tetragonal Pd₄S (tetrapalladium sulfide) [P4̄2₁c, #114] | RPBE (remark: −3.84 eV and −3.95 eV on other faces) | adsorption energy of H less that of OOH by RPBE -4.19 eV